{"formula": "O at an interstitial site in amorphous In-Ga-Zn oxide (In:Ga:Zn = 3:1:2 at. ratio)", "case": "charge -2, as an oxide ion, with O bonded to Ga at 1.90 Å, Ga at 1.92 Å, Zn at 1.96 Å", "xc": "DFT (r2SCAN)", "remark": "a learned potential made the glass", "harmonic frequency of the defect's highest localized mode with the host clamped [cm^-1]": 617, "net atomic charge of that O from Bader analysis [e]": -1.33}
{"formula": "oxygen interstitial defect in a-Ga-Zn-O, Ga/Zn = 1/5", "case": "charge -2, as an oxide ion, with O bonded to Zn at 1.94 Å, Zn at 1.97 Å, Zn at 1.97 Å, Zn at 1.98 Å", "xc": "DFT (r2SCAN)", "remark": "a learned potential made the glass", "harmonic frequency of the defect's highest localized mode with the host clamped [cm^-1]": 558, "net atomic charge of that O from Bader analysis [e]": -1.28}
{"formula": "substitutional Cl on the O site in amorphous Ga-Zn-O (Ga:Zn = 1:1)", "case": "charge +1, as a chloride ion, with Cl bonded to Ga at 2.27 Å, Ga at 2.30 Å, Zn at 2.73 Å", "xc": "DFT (r2SCAN)", "remark": "a learned potential made the glass", "harmonic frequency of the defect's highest localized mode with the host clamped [cm^-1]": 307, "net atomic charge of that Cl from Bader analysis [e]": -0.62}
{"formula": "F_O in amorphous In-Ga-Zn-O (In:Ga:Zn = 1:3:2)", "case": "charge -1, as a fluoride ion, with two electrons trapped near it, with F bonded to Zn at 2.17 Å, In at 2.18 Å, Ga at 2.22 Å", "xc": "DFT (r2SCAN)", "remark": "a learned potential made the glass; the ion has left its site, so it's more like an interstitial near a neutral vacancy", "harmonic frequency of the defect's highest localized mode with the host clamped [cm^-1]": 366, "net atomic charge of that F from Bader analysis [e]": -0.80}
{"formula": "one N atom replacing one O atom in a-InGaZnO4 cooled at a rate of 270 K ps⁻¹", "case": "charge -1, as a nitride ion, with N bonded to Ga at 1.82 Å, Zn at 1.93 Å, In at 2.08 Å, In at 2.14 Å", "xc": "DFT (r2SCAN)", "remark": "a learned potential made the glass", "harmonic frequency of the defect's highest localized mode with the host clamped [cm^-1]": 757, "net atomic charge of that N from Bader analysis [e]": -1.54}
{"formula": "F on O's site in amorphous In-Ga-Zn oxide (In:Ga:Zn = 5:1:6)", "case": "charge +1, as a fluoride ion, with F bonded to In at 2.13 Å, Zn at 2.24 Å, In at 2.26 Å", "xc": "DFT (r2SCAN)", "remark": "a learned potential made the glass", "harmonic frequency of the defect's highest localized mode with the host clamped [cm^-1]": 432, "net atomic charge of that F from Bader analysis [e]": -0.80}
{"formula": "interstitial F in amorphous In-Ga-Zn oxide (In:Ga:Zn = 1:2:1)", "case": "charge -1, as a fluoride ion, with F bonded to Ga at 2.18 Å, In at 2.19 Å, Zn at 2.49 Å", "xc": "DFT (r2SCAN)", "remark": "a learned potential made the glass", "harmonic frequency of the defect's highest localized mode with the host clamped [cm^-1]": 347, "net atomic charge of that F from Bader analysis [e]": -0.81}
{"formula": "H2O impurity (one molecule, intact or as two OH) in amorphous 2:3:1 In-Ga-Zn oxide", "case": "charge 0, as two hydroxyls, with O bonded to Ga at 1.93 Å, In at 2.21 Å, and O bonded to Zn at 2.04 Å, In at 2.19 Å", "xc": "DFT (r2SCAN)", "remark": "a learned potential made the glass", "harmonic frequency of the defect's highest localized mode with the host clamped [cm^-1]": 3771, "average Bader effective charge of the O in question [e]": -1.25}
{"formula": "interstitial O in amorphous In-Ga oxide (In:Ga = 1:2)", "case": "charge -2, as an oxide ion, with O bonded to Ga at 1.90 Å, Ga at 1.90 Å, Ga at 2.04 Å", "xc": "DFT (r2SCAN)", "remark": "a learned potential made the glass", "harmonic frequency of the defect's highest localized mode with the host clamped [cm^-1]": 624, "net atomic charge of that O from Bader analysis [e]": -1.33}
{"formula": "N_O in amorphous In-Ga-Zn-O (In:Ga:Zn = 2:2:1)", "case": "-1 charge state, nitride N coordinated by one Zn (1.94 Å) and three In (2.13, 2.14, 2.26 Å)", "xc": "DFT (r2SCAN)", "remark": "a learned potential made the glass", "harmonic frequency of the defect's highest localized mode with the host clamped [cm^-1]": 632, "net atomic charge of that N from Bader analysis [e]": -1.55}
{"formula": "O at an interstitial site in amorphous In-Ga-Zn oxide (In:Ga:Zn = 4:2:3 at. ratio)", "case": "charge -2, as an oxide ion, with O bonded to Zn at 1.89 Å, In at 2.10 Å, In at 2.13 Å", "xc": "DFT (r2SCAN)", "remark": "a learned potential made the glass", "harmonic frequency of the defect's highest localized mode with the host clamped [cm^-1]": 574, "net atomic charge of that O from Bader analysis [e]": -1.25}
{"formula": "F on O's site in amorphous In-Ga-Zn oxide (In:Ga:Zn = 2:1:1)", "case": "charge -1, as a fluoride ion, with two electrons trapped near it, with F bonded to In at 2.11 Å, In at 2.31 Å, In at 2.50 Å", "xc": "DFT (r2SCAN)", "remark": "a learned potential made the glass; in a larger cell the conduction band may take its electrons; the ion has left its site, so it's more like an interstitial near a neutral vacancy", "harmonic frequency of the defect's highest localized mode with the host clamped [cm^-1]": 379, "net atomic charge of that F from Bader analysis [e]": -0.80}
{"formula": "substitutional Cl on the O site in amorphous In-Zn-O (In:Zn = 1:2)", "case": "charge -1, as a chloride ion, with two electrons trapped near it, with Cl bonded to Zn at 2.38 Å, Zn at 2.54 Å", "xc": "DFT (r2SCAN)", "remark": "a learned potential made the glass; in a larger cell the conduction band may take its electrons", "harmonic frequency of the defect's highest localized mode with the host clamped [cm^-1]": 210, "net atomic charge of that Cl from Bader analysis [e]": -0.67}
{"formula": "substitutional Cl on the O site in amorphous In-Zn-O (In:Zn = 1:3)", "case": "charge +1, as a chloride ion, with Cl bonded to In at 2.42 Å, Zn at 2.54 Å, In at 2.57 Å, In at 3.00 Å", "xc": "DFT (r2SCAN)", "remark": "a learned potential made the glass", "harmonic frequency of the defect's highest localized mode with the host clamped [cm^-1]": 331, "net atomic charge of that Cl from Bader analysis [e]": -0.62}
{"formula": "substitutional N on the O site in amorphous In-Ga-O (In:Ga = 2:1)", "case": "-1 charge state, nitride N coordinated by one Ga (1.90 Å) and three In (2.19, 2.20, 2.22 Å)", "xc": "DFT (r2SCAN)", "remark": "a learned potential made the glass", "harmonic frequency of the defect's highest localized mode with the host clamped [cm^-1]": 682, "net atomic charge of that N from Bader analysis [e]": -1.59}
{"formula": "F_O in amorphous In-Ga-Zn-O (In:Ga:Zn = 2:1:3)", "case": "charge -1, as a fluoride ion, with two electrons trapped near it, with F bonded to Zn at 2.10 Å, Zn at 2.11 Å, In at 2.42 Å", "xc": "DFT (r2SCAN)", "remark": "a learned potential made the glass; in a larger cell the conduction band may take its electrons", "harmonic frequency of the defect's highest localized mode with the host clamped [cm^-1]": 279, "net atomic charge of that F from Bader analysis [e]": -0.82}